Relaxed structures from a DFT study of these cases:
- an O vacancy with added S near the interface of amorphous SiO2 on amorphous InGaZnO4
- an O vacancy near the interface of amorphous SiO2 on amorphous InGaZnO4

They can include metastable forms and reference structures, such as a clean host or a free molecule. Learned potentials proposed many of the starting structures, and made any amorphous part.

A periodic cell (Ga20In20O149SSi35Zn20), relaxed in r2SCAN:
245
Lattice="11 0 0 0 11 0 0 0 26.3236" pbc="T T T"
O 6.925 4.563 0.002
Si 9.357 10.105 0.121
O 4.803 10.306 0.055
O 7.667 9.988 0.202
O 9.826 0.561 0.498
O 6.801 1.913 0.528
O 1.561 7.511 0.513
Zn 8.9 2.161 0.629
O 4.713 3.748 0.631
Zn 0.47 5.813 0.6
Ga 6.325 0.169 0.749
O 2.22 2.539 0.759
O 2.154 10.462 0.818
In 5.42 5.82 0.893
O 9.555 6.048 0.987
O 6.636 7.509 1.138
O 10.03 9.04 1.177
In 8.622 7.595 1.871
Ga 0.929 8.731 1.898
Zn 3.039 3.906 1.994
In 1.916 1.025 2.196
O 9.09 3.244 2.215
O 1.09 4.757 2.216
O 6.06 10.796 2.51
O 4.326 5.439 2.675
Zn 4.622 9.396 2.674
O 2.73 8.476 2.829
Ga 10.732 3.627 2.883
O 10.995 7.49 3.093
O 0.746 10.265 3.14
O 6.031 2.861 3.207
O 3.519 10.954 3.341
O 0.504 2.04 3.377
Zn 7.879 2.472 3.453
O 3.181 2.568 3.47
Zn 3.688 7.015 3.736
O 8.179 8.559 3.669
Ga 5.565 4.536 3.781
O 7.03 5.645 3.91
Zn 0.821 5.925 3.914
Zn 7.413 10.298 3.862
In 5.037 1.232 4.019
Ga 2.26 9.854 4.145
O 8.57 0.833 4.241
O 5.154 8.252 4.247
O 10.391 4.532 4.521
In 10.652 0.614 4.667
Zn 6.854 7.426 4.848
In 9.979 8.184 4.78
O 2.444 6.158 4.947
Ga 2.547 2.224 5.173
In 8.424 4.929 5.339
O 6.186 10.928 5.292
O 1.754 0.572 5.425
O 4.788 4.604 5.458
O 7.292 3.162 5.636
O 2.675 9.031 5.699
O 8.62 6.947 5.844
O 10.56 9.847 5.778
Zn 5.045 9.363 5.946
O 4.25 1.91 5.95
O 0.228 7 6.09
O 10.097 1.843 6.339
O 1.853 3.576 6.274
Zn 10.856 3.64 6.346
Ga 3.161 4.968 6.273
In 7.907 1.215 6.368
Ga 1.942 7.528 6.482
Ga 5.634 3.489 6.728
O 6.212 7.965 6.892
O 9.419 4.758 7.28
In 1.997 10.486 7.263
O 3.197 6.446 7.402
Ga 10.001 6.607 7.463
O 8.13 10.484 7.525
O 6.126 1.831 7.644
Zn 10.007 9.816 7.645
O 4.246 10.154 7.575
Ga 4.495 0.975 7.689
O 6.482 4.885 7.764
O 3.966 3.929 7.903
Ga 7.506 8.777 7.93
Zn 5.299 6.606 8.011
O 1.584 8.592 8.138
O 2.735 1.268 8.275
O 9.22 8.088 8.28
Zn 10.35 1.643 8.361
O 8.474 2.216 8.49
Ga 2.392 3.058 8.485
O 0.311 10.968 8.474
Ga 7.928 4.023 8.616
O 0.405 6.105 8.706
O 0.548 3.229 8.769
Ga 6.831 1.447 9.421
In 2.255 6.986 9.38
O 4.367 7.622 9.463
Ga 10.766 4.676 9.642
O 6.844 9.03 9.647
O 5.027 0.703 9.704
In 4.775 9.607 9.747
Zn 4.89 4.203 9.813
O 8.932 4.958 9.871
O 6.61 3.235 10.043
Zn 0.878 9.664 9.991
O 3.16 3.085 10.273
O 3.377 5.621 10.587
O 6.188 5.904 10.62
O 2.82 10.099 10.696
O 10.245 10.334 10.842
O 7.575 0.651 10.92
In 3.08 1.122 10.864
In 8.318 9.601 10.985
O 1.335 8.013 11.067
Ga 7.93 5.852 11.177
O 0.464 4.971 11.333
Ga 4.723 6.775 11.255
O 9.682 2.508 11.4
Zn 2.315 4.287 11.541
O 8.921 7.321 11.674
Ga 10.505 0.903 11.806
O 1.217 1.584 11.87
In 7.668 2.555 11.903
O 4.766 8.534 11.983
In 0.125 6.911 12.358
Zn 10.369 3.9 12.59
O 7.81 4.611 12.559
In 2.68 8.925 12.667
O 5.714 2.676 12.845
O 3.57 1.166 12.946
O 7.566 9.456 12.943
O 4.496 5.808 13.065
O 9.899 0.055 13.411
O 2.131 6.875 13.392
O 2.456 4.168 13.479
Ga 5.746 9.13 13.525
Zn 8.519 7.855 13.603
O 1.367 10.193 13.649
O 5.877 0.114 13.656
Si 4.985 1.456 13.675
In 6.054 4.556 13.677
O 10.247 5.543 13.701
O 10.401 8.406 13.692
Zn 7.885 0.145 13.927
In 1.795 1.994 13.887
Si 3.063 5.645 13.919
O 8.165 2.066 14.058
O 10.776 2.704 14.067
Si 10.855 9.904 14.108
O 6.601 7.606 14.357
O 4.061 9.08 14.449
Si 9.436 2.549 14.976
O 4.626 2.059 15.118
Si 9.777 5.461 15.246
O 6.388 5.196 15.52
O 3.415 5.694 15.496
O 8.641 6.639 15.459
O 9.098 4.03 15.552
Si 6.986 6.666 15.646
O 10.502 10.055 15.697
O 1.761 1.762 15.859
Si 4.017 9.502 16.034
O 9.684 1.535 16.202
O 0.033 5.714 16.203
O 5.427 10.285 16.227
O 7.963 10.607 16.29
O 2.683 10.326 16.365
Si 9.544 10.98 16.605
Si 4.844 2.225 16.753
O 6.342 1.599 16.942
O 4.458 3.75 16.937
Si 2.342 0.801 16.987
Si 3.604 5.087 17.011
O 6.59 7.344 17.041
Si 6.567 0.007 17.101
O 4.119 8.292 17.074
O 3.779 1.316 17.551
O 2.108 4.838 17.585
Si 0.636 5.504 17.682
Si 5.214 7.438 17.912
O 4.45 6.029 18.02
O 1.314 0.709 18.226
O 9.867 10.767 18.156
O 0.75 6.995 18.312
O 10.645 4.578 18.561
O 6.575 10.507 18.629
Si 10.924 0.645 19.039
O 10.209 2.071 19.266
O 5.724 8.117 19.296
S 6.24 3.081 19.475
O 2.753 8.151 19.662
Si 10.444 3.568 19.814
Si 1.36 7.33 19.765
Si 5.93 9.652 19.85
O 4.424 10.072 20.289
O 3.28 3.744 20.366
O 0.182 10.92 20.442
O 1.651 5.933 20.489
O 0.339 8.27 20.606
O 0.773 3.5 20.715
Si 4.884 3.876 20.709
O 9.227 4.091 20.761
O 4.957 5.522 20.933
Si 3.43 8.955 20.906
Si 2.015 4.458 21.038
O 6.8 9.798 21.197
Si 0.664 9.685 21.349
O 2.248 9.735 21.682
O 4.147 7.883 21.899
O 5 3.231 22.24
Si 5.012 6.53 22.157
Si 8.898 3.964 22.332
O 6.557 6.949 22.373
O 2.17 4.684 22.636
O 7.633 3.045 22.678
Si 6.814 10.413 22.723
O 6.117 0.872 22.793
O 10.903 9.781 22.751
O 8.945 8.055 22.868
Si 6.158 2.467 23.039
O 8.401 10.637 23.048
O 10.247 3.439 23.054
O 8.62 5.425 23.079
Si 7.896 6.894 23.226
Si 9.479 9.497 23.41
O 4.478 5.75 23.511
O 6.167 9.415 23.806
Si 3.026 5.107 23.916
O 5.849 2.766 24.619
Si 10.643 3.45 24.621
O 2.343 6.374 24.708
O 7.585 6.946 24.833
O 0.822 2.376 24.861
O 3.043 3.766 24.856
O 9.722 9.476 25.001
O 2.858 9.118 25.076
O 3.067 0.965 25.155
O 10.958 4.948 25.205
O 9.21 3.173 25.373
Si 2.332 2.417 25.459
In 8.741 5.277 25.603
In 6.198 8.485 25.603
Si 2.756 7.597 25.691
Si 3.198 10.502 25.898
Si 6.017 3.201 26.153
O 4.306 7.304 26.188

A periodic cell (Ga20In20O149SSi35Zn20, charge +4), relaxed in r2SCAN:
245
Lattice="11 0 0 0 11 0 0 0 26.3236" pbc="T T T"
Si 9.314 10.1 0.129
O 7.628 9.969 0.2
O 4.727 10.252 0.167
O 6.731 1.891 0.3
O 4.681 3.744 0.532
O 1.562 7.48 0.517
O 9.742 0.565 0.554
Zn 8.825 2.176 0.602
Zn 0.465 5.809 0.625
Ga 6.285 0.175 0.713
O 2.199 2.52 0.773
O 2.055 10.413 0.824
In 5.41 5.784 0.868
O 9.543 6.011 1.033
O 6.616 7.476 1.16
O 10.005 9.04 1.181
In 8.605 7.585 1.881
Ga 0.939 8.754 1.869
Zn 3.025 3.892 1.986
In 1.886 1.01 2.201
O 9.054 3.219 2.212
O 1.079 4.739 2.22
O 6.076 10.853 2.496
Zn 4.621 9.419 2.594
O 4.319 5.416 2.657
O 2.749 8.477 2.818
Ga 10.709 3.621 2.875
O 0.009 7.502 3.086
O 6.034 2.879 3.175
O 0.742 10.252 3.171
O 3.518 10.951 3.314
O 0.471 2.032 3.37
Zn 7.871 2.484 3.509
O 3.172 2.56 3.471
Zn 3.697 7.008 3.703
O 8.184 8.585 3.673
Ga 5.566 4.546 3.777
Zn 7.404 10.314 3.845
O 7.025 5.668 3.923
Zn 0.83 5.925 3.884
In 5.025 1.248 3.981
Ga 2.279 9.84 4.136
O 5.171 8.262 4.216
O 8.561 0.834 4.284
O 10.377 4.538 4.51
In 10.667 0.607 4.677
Zn 6.866 7.45 4.845
In 10.005 8.206 4.769
O 2.442 6.18 4.944
Ga 2.564 2.229 5.184
In 8.423 4.95 5.349
O 6.164 10.916 5.266
O 1.772 0.576 5.43
O 4.792 4.615 5.456
O 7.307 3.162 5.612
O 2.707 9.038 5.709
O 8.61 6.981 5.821
O 10.575 9.854 5.807
O 4.277 1.919 5.946
Zn 5.013 9.356 5.915
O 0.224 7.027 6.113
O 1.865 3.581 6.28
Zn 10.871 3.664 6.316
Ga 3.163 4.976 6.264
In 7.924 1.23 6.389
O 10.123 1.852 6.352
Ga 1.954 7.53 6.469
Ga 5.632 3.49 6.721
O 6.215 7.963 6.855
O 9.439 4.783 7.273
In 2.008 10.496 7.263
O 3.2 6.455 7.4
Ga 10.028 6.62 7.5
O 8.12 10.498 7.546
O 6.149 1.832 7.643
O 4.292 10.147 7.563
Ga 4.523 0.971 7.672
Zn 9.999 9.831 7.659
O 6.5 4.883 7.754
O 3.983 3.937 7.913
Ga 7.503 8.78 7.913
Zn 5.305 6.587 7.982
O 1.611 8.621 8.182
O 2.768 1.255 8.277
O 9.219 8.1 8.283
Zn 10.379 1.671 8.357
O 8.504 2.222 8.482
Ga 2.42 3.05 8.491
O 0.309 10.982 8.495
Ga 7.94 4.025 8.612
O 0.423 6.122 8.737
O 0.579 3.232 8.79
Ga 6.864 1.421 9.406
In 2.288 6.973 9.382
O 4.408 7.585 9.47
Ga 10.784 4.678 9.648
O 6.851 9.001 9.638
O 5.067 0.676 9.717
In 4.788 9.582 9.741
Zn 4.916 4.181 9.832
O 8.948 4.957 9.865
O 6.642 3.207 10.04
Zn 0.921 9.626 9.986
O 3.196 3.069 10.283
O 3.368 5.62 10.622
O 6.19 5.833 10.698
O 2.846 10.088 10.709
O 10.283 10.28 10.829
O 7.63 0.625 10.911
In 3.135 1.108 10.892
In 8.351 9.522 10.964
O 1.378 7.99 11.111
Ga 7.956 5.851 11.17
Ga 4.734 6.755 11.275
O 9.702 2.475 11.396
O 0.445 4.948 11.364
Zn 2.301 4.261 11.521
O 8.92 7.334 11.671
Ga 10.532 0.863 11.782
O 1.24 1.547 11.849
In 7.675 2.547 11.885
O 4.771 8.508 12.014
In 0.172 6.886 12.407
Zn 10.301 3.907 12.596
O 7.904 4.591 12.557
In 2.702 8.899 12.694
O 5.743 2.712 12.852
O 7.54 9.468 12.924
O 3.594 1.214 13.012
O 4.524 5.78 13.101
O 9.911 0.029 13.386
O 2.454 4.124 13.458
O 2.167 6.832 13.503
Ga 5.757 9.125 13.541
Zn 8.523 7.868 13.602
Si 5.015 1.521 13.71
In 6.142 4.596 13.668
O 10.243 5.535 13.72
O 10.401 8.384 13.698
O 1.38 10.166 13.659
O 5.879 0.163 13.768
Zn 7.9 0.157 13.86
In 1.764 2 13.854
Si 3.096 5.562 13.928
O 10.751 2.697 14.047
O 8.156 2.066 14.06
Si 10.863 9.884 14.106
O 6.652 7.591 14.376
O 4.09 9.098 14.48
Si 9.429 2.532 14.982
O 4.706 2.259 15.163
Si 9.8 5.44 15.275
O 3.534 5.409 15.516
O 8.673 6.614 15.534
O 9.111 4.01 15.581
O 6.4 5.185 15.56
Si 7.022 6.655 15.678
O 10.5 10.038 15.691
O 1.797 1.81 15.833
Si 4 9.52 16.057
O 9.671 1.5 16.194
O 0.106 5.658 16.183
O 5.383 10.332 16.325
O 7.956 10.558 16.338
O 2.669 10.35 16.383
Si 9.543 10.946 16.611
Si 4.884 2.119 16.757
Si 2.29 0.823 16.972
O 6.359 1.561 17.08
Si 3.614 5.092 17.086
O 6.576 7.345 17.057
O 4.094 8.287 17.078
Si 6.599 10.943 17.176
O 4.731 3.716 17.421
O 3.73 1.375 17.553
O 2.146 4.749 17.624
Si 0.665 5.474 17.677
Si 5.211 7.483 17.924
O 4.425 6.066 18.056
O 1.274 0.771 18.21
O 9.868 10.742 18.162
O 0.839 6.964 18.281
O 10.643 4.581 18.546
O 6.594 10.493 18.714
S 5.917 3.817 18.755
Si 10.886 0.668 19.033
O 10.123 2.082 19.219
O 5.719 8.102 19.323
O 2.772 8.089 19.729
Si 10.404 3.56 19.78
Si 1.327 7.359 19.768
Si 5.929 9.619 19.916
O 3.193 3.885 20.288
O 4.419 10.055 20.322
O 0.175 0.009 20.457
O 0.302 8.362 20.511
Si 4.74 4.098 20.603
O 1.48 5.967 20.567
O 0.731 3.457 20.686
O 9.186 4.103 20.726
O 4.992 5.649 20.914
Si 3.404 8.961 20.953
Si 1.884 4.495 21.053
Si 0.631 9.739 21.329
O 6.787 9.745 21.263
O 2.213 9.762 21.675
O 5.274 3.137 21.763
O 4.112 7.914 21.99
Si 4.994 6.586 22.232
Si 8.939 3.987 22.325
O 6.533 6.968 22.458
O 7.71 2.997 22.613
O 2.146 4.618 22.63
O 10.872 9.805 22.73
O 6.102 0.872 22.756
Si 6.79 10.398 22.773
Si 6.22 2.462 22.915
O 8.938 8.071 22.878
O 10.293 3.483 23.04
O 8.601 5.427 23.061
O 8.368 10.645 23.096
Si 7.911 6.905 23.259
Si 9.47 9.516 23.423
O 4.443 5.649 23.462
Si 2.977 5.067 23.926
O 6.106 9.452 23.872
O 5.752 2.923 24.406
Si 10.64 3.432 24.622
O 2.321 6.353 24.685
O 2.993 3.718 24.839
O 0.788 2.332 24.877
O 7.628 6.957 24.867
O 9.732 9.508 25.012
O 2.832 9.089 25.082
O 3.046 0.924 25.195
O 10.944 4.925 25.234
O 9.191 3.157 25.343
Si 2.299 2.373 25.475
In 8.743 5.271 25.627
In 6.186 8.459 25.633
Si 2.745 7.566 25.683
Si 3.143 10.457 25.93
Si 5.957 3.217 25.994
O 4.303 7.261 26.148
O 6.897 4.548 26.232

A periodic cell (Ga20In20O149SSi35Zn20, charge +3, net moment 1 μB), relaxed in r2SCAN:
245
Lattice="11 0 0 0 11 0 0 0 26.3236" pbc="T T T"
Si 9.328 10.104 0.13
O 4.742 10.267 0.144
O 7.637 9.974 0.205
O 6.735 1.897 0.304
O 9.762 0.568 0.53
O 4.681 3.747 0.535
O 1.564 7.489 0.518
Zn 8.839 2.174 0.585
Zn 0.467 5.813 0.628
Ga 6.293 0.181 0.717
O 2.192 2.528 0.773
O 2.074 10.431 0.826
In 5.412 5.79 0.876
O 9.549 6.018 1.039
O 6.631 7.474 1.154
O 10.014 9.041 1.18
In 8.62 7.59 1.891
Ga 0.93 8.75 1.881
Zn 3.024 3.9 1.99
In 1.888 1.017 2.206
O 9.068 3.22 2.197
O 1.082 4.746 2.225
O 6.073 10.857 2.496
Zn 4.619 9.424 2.62
O 4.321 5.42 2.66
O 2.731 8.479 2.821
Ga 10.711 3.623 2.874
O 10.996 7.502 3.094
O 6.037 2.88 3.178
O 0.737 10.261 3.168
O 3.514 10.956 3.326
O 0.489 2.046 3.391
Zn 7.877 2.483 3.48
O 3.179 2.566 3.469
Zn 3.691 7.015 3.707
O 8.182 8.582 3.679
Ga 5.567 4.546 3.78
Zn 7.406 10.314 3.844
O 7.026 5.665 3.92
Zn 0.824 5.928 3.895
In 5.025 1.254 3.987
Ga 2.271 9.842 4.139
O 5.154 8.275 4.216
O 8.561 0.839 4.276
O 10.373 4.539 4.511
In 10.661 0.608 4.676
Zn 6.854 7.446 4.839
In 9.993 8.201 4.783
O 2.443 6.177 4.944
Ga 2.55 2.23 5.174
In 8.418 4.95 5.348
O 6.173 10.93 5.27
O 1.762 0.579 5.432
O 4.789 4.617 5.459
O 7.296 3.168 5.627
O 2.682 9.04 5.713
O 10.561 9.857 5.81
O 4.263 1.92 5.944
O 8.622 6.971 5.85
Zn 5.024 9.361 5.917
O 0.229 7.024 6.114
O 1.855 3.582 6.273
Zn 10.862 3.661 6.316
Ga 3.156 4.973 6.264
In 7.909 1.226 6.379
O 10.111 1.852 6.35
Ga 1.95 7.529 6.475
Ga 5.629 3.492 6.724
O 6.203 7.965 6.863
O 9.429 4.769 7.28
In 1.995 10.496 7.261
O 3.193 6.451 7.404
Ga 10.004 6.622 7.479
O 6.134 1.833 7.645
O 4.276 10.151 7.559
O 8.105 10.5 7.551
Ga 4.507 0.975 7.668
Zn 9.986 9.836 7.662
O 6.484 4.883 7.772
O 3.97 3.934 7.911
Ga 7.495 8.775 7.912
Zn 5.294 6.594 7.978
O 1.609 8.623 8.193
O 2.754 1.256 8.279
O 9.213 8.104 8.293
Zn 10.367 1.674 8.357
O 8.49 2.216 8.484
Ga 2.41 3.048 8.496
O 0.299 10.986 8.493
Ga 7.939 4.023 8.606
O 0.407 6.128 8.731
O 0.571 3.234 8.791
Ga 6.853 1.419 9.406
In 2.276 6.967 9.384
O 4.396 7.589 9.472
Ga 10.778 4.685 9.644
O 6.839 8.996 9.637
O 5.054 0.678 9.716
In 4.778 9.586 9.724
Zn 4.91 4.183 9.825
O 8.941 4.95 9.868
O 6.632 3.205 10.042
Zn 0.916 9.62 9.984
O 3.189 3.066 10.285
O 3.368 5.616 10.621
O 6.188 5.835 10.706
O 2.843 10.085 10.712
O 10.278 10.277 10.829
O 7.612 0.619 10.913
In 3.132 1.105 10.892
In 8.342 9.528 10.952
O 1.377 7.984 11.117
Ga 7.954 5.85 11.171
Ga 4.729 6.759 11.267
O 9.7 2.471 11.389
O 0.447 4.952 11.358
Zn 2.298 4.26 11.524
O 8.921 7.333 11.668
Ga 10.529 0.864 11.775
O 1.24 1.538 11.854
In 7.678 2.548 11.873
O 4.769 8.505 12.019
In 0.169 6.88 12.407
Zn 10.302 3.901 12.59
O 7.902 4.59 12.557
In 2.701 8.892 12.688
O 5.747 2.706 12.854
O 7.537 9.467 12.917
O 3.595 1.212 13.015
O 4.52 5.78 13.104
O 9.917 0.028 13.387
O 2.454 4.121 13.462
O 2.163 6.827 13.512
Ga 5.758 9.122 13.54
Zn 8.523 7.868 13.593
Si 5.016 1.52 13.712
In 6.138 4.596 13.658
O 10.235 5.536 13.722
O 10.399 8.381 13.699
O 1.385 10.156 13.664
O 5.878 0.16 13.777
Zn 7.901 0.161 13.832
In 1.763 1.997 13.857
Si 3.095 5.559 13.932
O 8.162 2.065 14.055
O 10.759 2.697 14.054
Si 10.866 9.88 14.104
O 6.662 7.59 14.38
O 4.091 9.088 14.48
Si 9.433 2.528 14.979
O 4.701 2.261 15.162
Si 9.8 5.435 15.276
O 3.536 5.405 15.521
O 9.114 4.004 15.586
O 6.402 5.181 15.552
O 8.676 6.606 15.554
Si 7.026 6.649 15.68
O 10.51 10.034 15.691
O 1.803 1.801 15.838
Si 4.004 9.507 16.056
O 9.668 1.494 16.193
O 0.111 5.649 16.181
O 5.394 10.305 16.325
O 7.966 10.537 16.349
O 2.677 10.343 16.384
Si 9.548 10.939 16.608
Si 4.895 2.122 16.756
Si 2.305 0.818 16.974
O 6.371 1.549 17.046
Si 3.625 5.08 17.089
O 6.572 7.336 17.058
O 4.088 8.277 17.079
Si 6.604 10.935 17.168
O 4.735 3.713 17.418
O 3.749 1.362 17.551
O 2.152 4.739 17.623
Si 0.674 5.467 17.673
Si 5.207 7.475 17.925
O 4.419 6.062 18.064
O 1.294 0.763 18.219
O 9.885 10.738 18.159
O 0.849 6.959 18.276
O 10.652 4.58 18.546
O 6.59 10.503 18.714
S 5.923 3.772 18.778
Si 10.901 0.663 19.03
O 10.14 2.079 19.213
O 5.718 8.107 19.32
O 2.776 8.089 19.729
Si 10.412 3.557 19.779
Si 1.333 7.354 19.763
Si 5.927 9.624 19.912
O 3.196 3.876 20.294
O 4.417 10.057 20.322
O 0.176 0.005 20.458
O 0.306 8.358 20.505
Si 4.747 4.096 20.597
O 1.485 5.964 20.562
O 0.736 3.458 20.689
O 9.189 4.091 20.719
O 4.972 5.653 20.916
Si 3.405 8.961 20.954
Si 1.891 4.494 21.055
Si 0.63 9.733 21.328
O 6.786 9.752 21.259
O 2.212 9.76 21.674
O 5.276 3.152 21.778
O 4.111 7.917 21.994
Si 4.99 6.585 22.233
Si 8.942 3.987 22.32
O 6.53 6.969 22.451
O 7.716 2.993 22.61
O 2.148 4.63 22.631
O 10.872 9.794 22.728
O 6.106 0.876 22.758
Si 6.796 10.402 22.771
Si 6.224 2.468 22.919
O 8.931 8.072 22.867
O 10.3 3.496 23.033
O 8.599 5.432 23.035
O 8.375 10.648 23.087
Si 7.908 6.903 23.252
Si 9.467 9.511 23.424
O 4.445 5.655 23.47
Si 2.977 5.079 23.931
O 6.12 9.45 23.869
O 5.759 2.926 24.411
Si 10.638 3.449 24.621
O 2.326 6.371 24.682
O 2.989 3.731 24.843
O 0.785 2.344 24.873
O 7.629 6.952 24.859
O 9.725 9.495 25.009
O 2.836 9.101 25.083
O 3.046 0.939 25.188
O 10.952 4.936 25.234
O 9.182 3.171 25.324
Si 2.293 2.384 25.477
In 8.746 5.275 25.644
In 6.198 8.465 25.639
Si 2.748 7.579 25.688
Si 3.153 10.472 25.928
Si 5.959 3.223 26.001
O 6.894 4.556 26.235
O 4.306 7.271 26.154

A periodic cell (Ga20In20O149SSi35Zn20, charge +2, net moment 2 μB), relaxed in r2SCAN:
245
Lattice="11 0 0 0 11 0 0 0 26.3236" pbc="T T T"
Si 9.327 10.088 0.147
O 4.77 10.295 0.078
O 7.636 9.976 0.223
O 6.745 1.893 0.362
O 9.788 0.56 0.458
O 4.665 3.743 0.545
O 1.551 7.503 0.527
Zn 8.865 2.159 0.579
Zn 0.464 5.818 0.647
Ga 6.289 0.173 0.75
O 2.179 2.541 0.773
O 2.12 10.464 0.832
In 5.394 5.795 0.912
O 9.556 6.036 1.058
O 6.639 7.463 1.159
O 10.003 9.048 1.22
In 8.62 7.586 1.936
Ga 0.913 8.735 1.93
Zn 2.995 3.908 2.019
In 1.898 1.021 2.224
O 9.071 3.23 2.17
O 1.07 4.751 2.236
O 6.05 10.819 2.515
O 4.308 5.41 2.677
Zn 4.608 9.406 2.711
O 2.706 8.477 2.846
Ga 10.699 3.62 2.884
O 10.963 7.494 3.118
O 6.022 2.86 3.179
O 0.734 10.272 3.161
O 0.479 2.043 3.39
Zn 7.873 2.469 3.435
O 3.506 10.951 3.365
O 3.167 2.562 3.475
Zn 3.666 7.006 3.74
O 8.15 8.559 3.711
Ga 5.561 4.527 3.795
O 7.021 5.647 3.921
Zn 0.79 5.923 3.935
Zn 7.395 10.302 3.882
In 5.032 1.236 4.024
O 8.553 0.839 4.243
Ga 2.242 9.852 4.172
O 5.133 8.241 4.258
O 10.356 4.528 4.523
In 10.634 0.62 4.689
In 9.954 8.188 4.816
O 2.422 6.155 4.942
Zn 6.823 7.413 4.884
Ga 2.547 2.228 5.184
O 6.16 10.919 5.308
O 1.746 0.585 5.439
In 8.401 4.935 5.369
O 4.775 4.609 5.463
O 7.265 3.165 5.632
O 2.664 9.025 5.727
O 10.588 9.844 5.792
O 8.594 6.952 5.886
O 4.256 1.917 5.953
Zn 5.01 9.331 5.966
O 0.191 6.994 6.116
O 10.058 1.871 6.34
O 1.86 3.57 6.307
Zn 10.853 3.654 6.346
Ga 3.157 4.997 6.282
In 7.876 1.23 6.365
Ga 1.894 7.533 6.506
Ga 5.626 3.506 6.742
O 6.201 7.951 6.927
O 9.411 4.756 7.303
In 2.003 10.498 7.27
O 3.036 6.409 7.444
Ga 9.975 6.619 7.504
O 8.174 10.507 7.482
O 4.248 10.172 7.588
Ga 4.515 0.99 7.673
O 6.135 1.852 7.686
Zn 10.039 9.826 7.662
O 6.536 4.883 7.755
O 3.983 3.918 7.904
Ga 7.51 8.834 7.868
O 1.554 8.622 8.181
O 2.763 1.27 8.297
Zn 10.336 1.656 8.336
Zn 5.606 6.617 8.303
O 9.195 8.118 8.312
Ga 2.368 3.062 8.431
O 0.326 0.013 8.469
O 8.464 2.204 8.566
Ga 7.962 4.019 8.606
O 0.533 3.242 8.745
O 0.341 6.147 8.779
In 2.255 6.954 9.382
Ga 6.828 1.466 9.509
O 4.329 7.654 9.461
O 6.816 9.112 9.577
Ga 10.773 4.662 9.669
In 4.746 9.63 9.73
O 5.052 0.714 9.758
Zn 4.817 4.148 9.78
O 8.934 4.92 9.916
Zn 0.892 9.627 9.949
O 6.569 3.284 10.07
O 3.1 3.085 10.251
O 6.268 6.145 10.409
O 3.475 5.592 10.578
O 2.808 10.103 10.713
O 10.219 10.286 10.747
In 3.058 1.127 10.809
In 8.334 9.497 10.891
O 7.642 0.724 11.061
Ga 7.936 5.925 11.126
O 1.369 8.001 11.092
Ga 4.755 6.815 11.23
O 0.553 4.976 11.322
O 9.735 2.586 11.389
Ga 10.418 0.89 11.64
Zn 2.413 4.29 11.585
O 8.96 7.358 11.637
O 1.168 1.462 11.815
In 7.717 2.766 11.869
O 4.753 8.557 12.003
In 0.148 6.89 12.347
Zn 10.674 3.809 12.617
O 7.661 4.777 12.552
In 2.675 8.95 12.658
O 7.514 9.426 12.829
O 3.552 1.145 12.934
O 5.698 2.708 12.862
O 4.532 5.918 13.071
O 9.881 0.055 13.301
Zn 7.844 0.269 13.417
O 2.484 4.269 13.485
O 2.142 6.97 13.477
Ga 5.736 9.158 13.525
Si 4.965 1.472 13.648
O 10.271 5.49 13.649
Zn 8.5 7.881 13.565
O 5.865 0.134 13.68
In 5.982 4.575 13.731
O 10.394 8.398 13.659
O 1.325 10.228 13.731
In 1.643 1.487 13.867
Si 3.086 5.715 13.911
O 8.172 2.116 13.976
O 10.825 2.619 14.108
Si 10.765 9.906 14.08
O 6.622 7.694 14.439
O 4.053 9.155 14.482
Si 9.429 2.529 14.939
O 4.622 2.072 15.122
Si 9.803 5.439 15.191
O 8.675 6.624 15.412
O 9.12 4.017 15.524
O 3.516 5.674 15.499
O 6.389 5.234 15.566
O 10.344 10.055 15.646
Si 7.035 6.692 15.66
O 1.73 1.623 15.854
Si 3.998 9.491 16.077
O 9.584 1.528 16.193
O 0.064 5.704 16.153
O 5.314 10.397 16.363
O 7.853 10.62 16.449
O 2.631 10.215 16.509
Si 9.435 10.978 16.607
Si 4.734 2.17 16.725
Si 2.265 0.717 17.04
Si 3.639 5.114 17.01
O 4.199 8.216 17.036
O 4.489 3.722 17.095
O 6.701 7.318 17.11
Si 6.499 0.044 17.23
O 6.223 1.667 17.188
O 3.676 1.331 17.585
O 2.149 4.91 17.598
Si 0.642 5.527 17.638
Si 5.299 7.437 17.919
O 4.56 5.989 18.053
O 9.845 10.744 18.141
O 1.277 0.693 18.306
O 0.713 7.011 18.29
O 10.666 4.569 18.509
O 6.511 10.573 18.77
Si 10.852 0.63 19.05
S 6.18 3.879 19.037
O 10.134 2.072 19.218
O 5.734 8.11 19.327
Si 10.433 3.557 19.749
O 2.717 8.116 19.693
Si 1.282 7.362 19.753
Si 5.902 9.629 19.932
O 3.239 3.866 20.317
O 4.389 10.044 20.34
O 1.512 5.957 20.507
O 0.06 10.962 20.491
O 0.27 8.323 20.569
O 0.759 3.459 20.662
Si 4.763 4.064 20.729
O 9.208 4.091 20.694
Si 3.357 8.956 20.934
Si 1.907 4.499 21.035
O 5.026 5.624 20.953
O 6.765 9.755 21.277
Si 0.586 9.717 21.359
O 2.177 9.77 21.659
O 5.203 3.085 21.899
O 4.059 7.889 21.958
Si 8.935 3.982 22.294
Si 4.984 6.605 22.252
O 6.513 7.01 22.459
O 7.702 2.978 22.551
O 2.152 4.666 22.612
O 6.122 0.85 22.832
O 10.878 9.771 22.785
Si 6.8 10.37 22.801
O 8.934 8.045 22.871
Si 6.245 2.438 22.988
O 10.29 3.507 23.022
O 8.555 5.42 22.978
O 8.38 10.613 23.112
Si 7.896 6.888 23.255
O 4.436 5.667 23.474
Si 9.465 9.471 23.459
Si 2.959 5.1 23.936
O 6.124 9.398 23.874
O 5.824 2.933 24.469
Si 10.619 3.466 24.617
O 2.318 6.396 24.682
O 2.977 3.747 24.833
O 0.774 2.368 24.865
O 7.615 6.914 24.858
O 9.698 9.414 25.043
O 2.835 9.116 25.088
O 3.039 0.962 25.167
O 10.934 4.949 25.235
O 9.158 3.181 25.305
Si 2.281 2.399 25.48
In 8.734 5.272 25.697
Si 2.738 7.599 25.705
In 6.196 8.467 25.672
Si 3.169 10.498 25.92
Si 5.974 3.221 26.069
O 4.293 7.275 26.17
O 6.899 4.554 26.32
